DFT results

| Crystal | System | Method | Length of the new N-Si bond in the product [Å] | Length of the new H-Si bond in the product [Å] |
|---|---|---|---|---|
| otherwise H-passivated Si(001)-2×1 surface with non-rebonded SB steps | reaction NH3(g) → NH2* + H* (dissociative adsorption) at two neighbouring atoms of a step's edge (bare Si and bare Si), 4.73 nm² cell | r2SCAN+rVV10 | 1.73 | 1.50 |